rev-vdW-DF2//r2SCAN+rVV10 run on Rh(111) + 12.1 Cl/nm² (adsorbed on the bare surface), reaction HCl(g) → Cl(surface) + 1/2 H2(g), A = 0.75 nm² per surface cell (remark: r2SCAN+rVV10 missed its lab check; a rebuilt layer, which a real surface needn't reach; r2SCAN+rVV10's magnetism here may be an artefact) finished: ΔE_r averaged over coverage from 0 to this value = -0.53 eV
r2SCAN+rVV10 run on Al(100) + 9.4 Br/nm² (adsorbed on the bare surface), reaction HBr(g) → Br(surface) + 1/2 H2(g), A = 1.27 nm² per surface cell (remark: this method missed its lab check; a rebuilt layer, which a real surface needn't reach) finished: ΔE_r averaged over coverage from 0 to this value = -1.46 eV
RPBE//r2SCAN+rVV10 run on initially clean, unterminated 4H-SiC(11-20) after adsorbing 1.9 nm⁻² of F, reaction F(g) → F(surface), A = 1.07 nm² per surface cell (remark: r2SCAN+rVV10 missed its lab check on metals) finished: ΔE_r averaged over coverage from 0 to this value = -5.11 eV
r2SCAN+rVV10 run on OH-terminated Si(111) (one OH per top Si) with 5.2 OH per nm² replaced by F, reaction OH(surface) + 1/2 F2(g) → F(surface) + 1/2 O2(g) + 1/2 H2(g), A = 1.15 nm² per surface cell (remark: this method missed its lab check on metals) finished: ΔE_r averaged over coverage from 0 to this value = -0.65 eV
r2SCAN+rVV10 run on initially bare Ag(100), after adsorbing 3.0 F per nm², reaction HF(g) → F(surface) + 1/2 H2(g), 1.33 nm² cell (remark: this method missed its lab check) finished: ΔE_r averaged over coverage from 0 to this value = -0.23 eV
HSE06//r2SCAN+rVV10 run on clean (001) surface of anatase TiO2 with 5.5 O nm⁻² exchanged for Br at a ratio of 2 Br per O, reaction O(surface) + 2 HBr(g) → 2 Br(surface) + H2O(g), A = 1.28 nm² per surface cell (remark: not checked against measurements; a rebuilt layer, which a real surface needn't reach; the starting surface has a lower form) finished: ΔE_r averaged over coverage from 0 to this value = -1.07 eV, mean differential reaction energy over the coverage step from 3.1 per nm² to this coverage = -0.34 eV
r2SCAN+rVV10 run on rearranged bare (0001)-oriented beta-Si3N4 surface after adsorbing 2.7 × 10¹⁴ H atoms/cm², reaction 1/2 H2(g) → H(surface), A = 1.50 nm² per surface cell (remark: not checked against measurements; its edge-sharing tetrahedra may be unusually reactive) finished: ΔE_r averaged over coverage from 0 to this value = -1.43 eV
RPBE//r2SCAN+rVV10 run on α-cristobalite SiO2(101) in reconstructed form, with surface NH2, after adsorption of 4.9 HF per nm², reaction HF(g) → HF(surface, split or whole), A = 1.63 nm² per surface cell (remark: not checked against measurements; the surface is metastable, as it has a lower form) finished: ΔE_r averaged over coverage from 0 to this value = -0.95 eV, mean differential reaction energy over the coverage step from 3.7 per nm² to this coverage = -0.90 eV
rev-vdW-DF2//r2SCAN+rVV10 run on Mo(211) + 12.4 Br/nm² (adsorbed on the bare surface), reaction HBr(g) → Br(surface) + 1/2 H2(g), A = 0.97 nm² per surface cell (remark: r2SCAN+rVV10 missed its lab check; a rebuilt layer, which a real surface needn't reach; r2SCAN+rVV10's magnetism here may be an artefact) finished: ΔE_r averaged over coverage from 0 to this value = -1.44 eV
RPBE//r2SCAN+rVV10 run on reconstructed hydroxylated tetragonal SrTiO3(001), SrO-terminated, with OH bridging two Sr and lattice OH, after adsorbing 0.8 HCl per nm², reaction HCl(g) → HCl(surface, split or whole), A = 1.21 nm² per surface cell (remark: not checked against measurements; a rebuilt layer, which a real surface needn't reach) finished: ΔE_r averaged over coverage from 0 to this value = -1.54 eV
rev-vdW-DF2//r2SCAN+rVV10 run on Nb(110) + 19.6 F/nm² (adsorbed on the bare surface), reaction 1/2 F2(g) → F(surface), A = 0.92 nm² per surface cell (remark: r2SCAN+rVV10 missed its lab check; a rebuilt layer, which a real surface needn't reach) finished: ΔE_r averaged over coverage from 0 to this value = -4.33 eV, mean differential reaction energy over the coverage step from 13.0 per nm² to this coverage = -3.49 eV
HSE06//r2SCAN+rVV10 run on Cl-adsorbed diamond(100) (θ = 2.0 Cl/nm², clean starting surface: 2×1, symmetric dimers), reaction Cl(g) → Cl(surface), A = 1.01 nm² per surface cell (remark: r2SCAN+rVV10 missed its lab check on metals; r2SCAN+rVV10's magnetism here may be an artefact) finished: ΔE_r averaged over coverage from 0 to this value = -3.36 eV
RPBE//r2SCAN+rVV10 run on GaN(0001), with OH on three in four of the top Ga atoms and H2O on the rest, after adsorbing 3.8 HF per nm², reaction HF(g) → HF(surface, split or whole), 1.05 nm² cell (remark: not checked against measurements; a rebuilt layer, which a real surface needn't reach; the polar slab has an unscreened field; the starting surface has a lower form) finished: ΔE_r averaged over coverage from 0 to this value = -1.16 eV, mean differential reaction energy over the coverage step from 1.9 per nm² to this coverage = -0.80 eV
RPBE//r2SCAN+rVV10 run on hydroxylated α-Al2O3(1-102), with 4.1 terminal OH and 4.1 bridging OH per nm², after adsorbing 6.6 HF per nm², reaction HF(g) → HF(surface, split or whole), 1.22 nm² cell (remark: not checked against measurements; a rebuilt layer, which a real surface needn't reach; the starting surface has a lower form) finished: ΔE_r averaged over coverage from 0 to this value = -1.33 eV, mean differential reaction energy over the coverage step from 4.9 per nm² to this coverage = -0.82 eV
r2SCAN+rVV10 run on Cu(100) + 11.8 F/nm² (adsorbed on the bare surface), reaction 1/2 F2(g) → F(surface), A = 1.01 nm² per surface cell (remark: this method missed its lab check; a rebuilt layer, which a real surface needn't reach) finished: ΔE_r averaged over coverage from 0 to this value = -3.12 eV, mean differential reaction energy over the coverage step from 7.9 per nm² to this coverage = -2.86 eV
RPBE//r2SCAN+rVV10 run on AlN(0001), with three F for every four top Al atoms, after replacing 2.0 N per nm² by 3 F each, reaction N(surface) + 3 HF(g) → 3 F(surface) + NH3(g), A = 1.00 nm² per surface cell (remark: not checked against measurements; a rebuilt layer, which a real surface needn't reach; the polar slab has an unscreened field) finished: ΔE_r averaged over coverage from 0 to this value = -3.53 eV, mean differential reaction energy over the coverage step from 1.0 per nm² to this coverage = -3.87 eV
r2SCAN+rVV10 run on ZrN(100) surface carrying 7.2 adsorbed hydrogen atoms per nm², with no adsorbates beforehand, reaction H(g) → H(surface), A = 0.84 nm² per surface cell (remark: not checked against measurements; a rebuilt layer, which a real surface needn't reach) finished: ΔE_r averaged over coverage from 0 to this value = -2.46 eV
rev-vdW-DF2//r2SCAN+rVV10 run on initially clean Cu2O(111) with 14.5 adsorbed HCl molecules per nm², reaction HCl(g) → HCl(surface, split or whole), A = 1.24 nm² per surface cell (remark: not checked against measurements; a rebuilt layer, which a real surface needn't reach) finished: ΔE_r averaged over coverage from 0 to this value = -1.14 eV, mean differential reaction energy over the coverage step from 9.7 per nm² to this coverage = -0.87 eV
RPBE//r2SCAN+rVV10 run on Au(100) + 3.0 H/nm² (adsorbed on the bare surface), reaction H(g) → H(surface), A = 1.34 nm² per surface cell (remark: r2SCAN+rVV10 missed its lab check) finished: ΔE_r averaged over coverage from 0 to this value = -2.06 eV
HSE06//r2SCAN+rVV10 run on hydroxylated monoclinic ZrO2(001) with 7.5 μ-OH per nm², after adsorbing 1.9 HF/nm², reaction HF(g) → HF(surface, split or whole), A = 1.07 nm² per surface cell (remark: not checked against measurements) finished: ΔE_r averaged over coverage from 0 to this value = -1.33 eV, mean differential reaction energy over the coverage step from 0.9 per nm² to this coverage = -1.37 eV
RPBE//r2SCAN+rVV10 run on initially bare wurtzite ZnO(10-10) with 1.5 O/nm² each replaced by 2 Br, reaction O(surface) + 2 HBr(g) → 2 Br(surface) + H2O(g), A = 1.34 nm² per surface cell (remark: not checked against measurements; a rebuilt layer, which a real surface needn't reach) finished: ΔE_r averaged over coverage from 0 to this value = -2.28 eV, mean differential reaction energy over the coverage step from 0.7 per nm² to this coverage = -2.47 eV
rev-vdW-DF2//r2SCAN+rVV10 run on Ge(110):H (1 ML H on the top Ge atoms) after adsorption of 1.5 O per nm², reaction 1/2 O2(g) → O(surface), A = 1.36 nm² per surface cell (remark: r2SCAN+rVV10 missed its lab check on metals) finished: ΔE_r averaged over coverage from 0 to this value = -2.62 eV, mean differential reaction energy over the coverage step from 0.7 per nm² to this coverage = -2.71 eV
rev-vdW-DF2//r2SCAN+rVV10 run on Ru(10-10) + 17.4 Cl/nm² (adsorbed on the bare surface), reaction HCl(g) → Cl(surface) + 1/2 H2(g), A = 0.92 nm² per surface cell (remark: r2SCAN+rVV10 missed its lab check; a rebuilt layer, which a real surface needn't reach; its electronic state is in doubt; r2SCAN+rVV10's magnetism here may be an artefact) finished: ΔE_r averaged over coverage from 0 to this value = -0.51 eV
RPBE//r2SCAN+rVV10 run on rearranged fluorinated (0001) surface of hexagonal La2O3, with F, after uptake of 0.8 HF per nm², reaction HF(g) → HF(surface, split or whole), A = 1.20 nm² per surface cell (remark: not checked against measurements; a rebuilt layer, which a real surface needn't reach) finished: ΔE_r averaged over coverage from 0 to this value = -0.45 eV